{"compound": "AlNbBi₂Cl₂", "space_group": "P2/m", "method": "PBE+D3(BJ)", "⟨d_NN⟩ (Bi site, 3-fold coordination) [Å]": 2.930}